{"compound": "InGaZnO4 in the amorphous state", "system": "Zn atom (bonded to 5 O; 2.46 Å from the defect) at interstitial H (charge -1; as a hydroxyl; nearest metals Zn at 2.5 Å, Ga at 2.7 Å, Zn at 2.7 Å, In at 2.8 Å and Zn at 2.8 Å)", "method": "r²SCAN", "remark": "not checked against measurements; a learned potential made the glass; metals trap two of the electrons, and in HSE06 such forms are almost never as stable as charge +1; includes a lasting rearrangement of the glass; without the cell's charged background, about 0.2 eV higher per unit of positive charge; with the core hole its sign may differ", "initial-state ΔBE(Zn 1s) vs. the Zn mean in the defect-free film [eV]": -0.17, "initial-state contribution to the Zn 1s binding energy shift, referenced to the same atom with no defect present [eV]": 0.03}